Q: What does r²SCAN give for the Pt_Ru defect (7-fold site) in Ru3Co4Ge2Si2 (space group P3m1) (1 out of 9) (remark: doubtful)?
A: The net spin moment of the cell is 15.46 μB.

Task: estimate the r²SCAN result for the Vac_Al^× defect (site 2 of 2) in In2AlN3 (space group R3) (supercell of 24 atoms).
Answer: net spin moment of the cell 3 μB and largest spin moment on one atom 0.634 μB

Task: estimate the PBEsol result for a neutral Ba vacancy in BaLaNO (space group Pmc21) (32-atom cell) (remark: doubtful: the moment doesn't fit the electron count, so bands are partly filled on this k-mesh).
Answer: net spin moment of the cell 1.731 μB and largest spin moment on one atom 0.251 μB

Q: What does r²SCAN give for P substituting for O (next to 2 Ca and 2 Sn) in CaSnO3 (space group Pnma) (1 in 24)?
A: The net spin moment of the cell is 1 μB and the largest spin moment on one atom is 0.493 μB.

Task: estimate the r²SCAN result for the Zn_Al defect (4-fold site) in CaAl2SiO6 (space group Cc) (1 out of 8).
Answer: net spin moment of the cell 1 μB and largest spin moment on one atom 0.432 μB

Q: What does MS0 give for a neutral P vacancy in CsZn4P2As (space group P4/mmm) (32-atom cell) (remark: doubtful)?
A: The net spin moment of the cell is 0.950 μB.

Task: estimate the PBEsol+SOC result for the Vac_Cl^× defect (site 2 of 2) in Cs2NiCl5 (space group I4mm) (supercell of 32 atoms).
Answer: net spin moment of the cell 4.985 μB, largest spin moment on one atom 1.432 μB and largest orbital moment on one atom, in size 0.176 μB

Task: estimate the LDA result for the Ti_Al defect (site 2 of 2) in ordered In0.75Al0.25As (space group Cm) (1 out of 6) (remark: doubtful: the moment doesn't fit the electron count, so bands are partly filled on this k-mesh).
Answer: net spin moment of the cell 0.778 μB and largest spin moment on one atom 0.860 μB

Task: estimate the r2SCAN+D3(BJ) result for the Hf_Ta defect (3-fold site) in hexagonal perovskite Ba5Ta4O15 (1 out of 4).
Answer: net spin moment of the cell 1 μB and largest spin moment on one atom 0.307 μB

Task: estimate the r2SCAN+D3(BJ) result for the Sb_Se defect (site 5 of 5) in ordered GaTe0.375Se0.625 (space group P3m1) (6.67% Sb-doped) (remark: doubtful).
Answer: net spin moment of the cell 0.126 μB and largest spin moment on one atom 0.031 μB

Task: estimate the PBEsol result for the Cr_i^× defect in TlCrOsO6 (space group P312) (supercell of 27 atoms).
Answer: net spin moment of the cell 8.938 μB and largest spin moment on one atom 2.348 μB

Q: What does TM give for the Vac_As^× defect (site 2 of 2) in Sr8AuAs5 (space group I-4) (supercell of 28 atoms)?
A: The net spin moment of the cell is 1 μB and the largest spin moment on one atom is 0.041 μB.

Task: estimate the r2SCAN+rVV10 result for the Ir_Si defect in naquite (FeSi) (25% Ir-doped).
Answer: net spin moment of the cell 8.923 μB and largest spin moment on one atom 2.339 μB

Task: estimate the optB88-vdW result for the Bi_Sn defect in Al2SnWO8 (space group Cm) (1 out of 4).
Answer: net spin moment of the cell 1.003 μB and largest spin moment on one atom 0.186 μB

Q: What does HSE06+D3(BJ) give for the Ga_Zn defect in ZnC2O4 (space group P21/c) (1 out of 6)?
A: The net spin moment of the cell is 1 μB.

Task: estimate the PBEsol result for the Vac_Ca^× defect in Ca3Al3Si2TaO14 (space group P321) (supercell of 46 atoms).
Answer: net spin moment of the cell 2 μB and largest spin moment on one atom 0.376 μB

Task: estimate the LDA+U result for vanadium replacing Ga (site 2 of 2) in gamma-GaSe (7.14% V-doped).
Answer: net spin moment of the cell 2.074 μB and largest spin moment on one atom 2.368 μB

Task: estimate the BEEF-vdW result for the Re_Ta defect in CsB2TaO6 (space group Pmn21) (1 out of 4).
Answer: net spin moment of the cell 1.999 μB and largest spin moment on one atom 1.424 μB

Task: estimate the OFR2 result for the H_i^× defect in monoclinic SnF2 (supercell of 48 atoms).
Answer: net spin moment of the cell 0.990 μB and largest spin moment on one atom 0.224 μB

Task: estimate the mBEEF result for the Te_W^× defect (site 2 of 2) in W2CrSe4Te2 (space group P3m1) (supercell of 36 atoms) (remark: doubtful: the moment doesn't fit the electron count, so bands are partly filled on this k-mesh).
Answer: net spin moment of the cell 11.54 μB and largest spin moment on one atom 3.125 μB

Task: estimate the DD-r2SCANH result for the Zn_Cu defect in CsK4CuO2Se (space group P4/mmm) (1 out of 4) (remark: doubtful).
Answer: net spin moment of the cell 1 μB

Task: estimate the r²SCAN result for the W_In defect in YInO3 (space group P63cm) (1 out of 6).
Answer: net spin moment of the cell 1 μB and largest spin moment on one atom 0.452 μB

Task: estimate the PBEsol result for a neutral Sr vacancy in Sr2OsH6 (space group Fm-3m) (72-atom cell).
Answer: net spin moment of the cell 2 μB and largest spin moment on one atom 0.192 μB

Task: estimate the r²SCAN result for the Li_i^× defect in Y6UO12 (space group R-3) (supercell of 38 atoms).
Answer: net spin moment of the cell 1 μB and largest spin moment on one atom 0.455 μB

Q: What does r2SCAN+rVV10 give for the Fe_In defect in CuInTe2 (space group I-42d) (1 out of 8)?
A: The net spin moment of the cell is 5 μB and the largest spin moment on one atom is 3.595 μB.

Q: What does LDA give for Cl substituting for S (site 2 of 4) in Sn2WMoS8 (space group P-6m2) (12.5% Cl) (remark: doubtful)?
A: The net spin moment of the cell is 0.001 μB and the largest spin moment on one atom is 0.000 μB.

Q: What does PBEsol give for the Ta_Zn defect in wurtzite ZnSe (space group P63mc) (6.25% Ta-doped)?
A: The net spin moment of the cell is 2.926 μB and the largest spin moment on one atom is 1.345 μB.

Q: What does MS1 give for the Be_i^× defect in ordered BeSe0.5Te0.5 (space group P-4m2) (supercell of 32 atoms)?
A: The net spin moment of the cell is 0.001 μB and the largest spin moment on one atom is 0.000 μB.

Q: What does r2SCAN+D3(BJ) give for Lu substituting for Hf in HfS3 (space group P21/m) (1 in 8) (remark: doubtful: the moment doesn't fit the electron count, so bands are partly filled on this k-mesh)?
A: The net spin moment of the cell is 0.876 μB and the largest spin moment on one atom is 0.071 μB.

Q: What does MGGAC give for the As_Se defect (site 2 of 3) in La3AgSnSe7 (space group P63) (1 out of 14) (remark: doubtful)?
A: The net spin moment of the cell is 0.326 μB and the largest spin moment on one atom is 0.118 μB.

Task: estimate the SOGGA11 result for a neutral P-on-Mg antisite in MgAgP (space group F-43m) (24-atom cell) (remark: doubtful).
Answer: net spin moment of the cell 0.406 μB and largest spin moment on one atom 0.100 μB

Q: What does r2SCAN+D3(BJ)-ATM give for Cs substituting for Ba in rock-salt BaO (space group Fm-3m) (1 in 27)?
A: The net spin moment of the cell is 0.942 μB and the largest spin moment on one atom is 0.161 μB.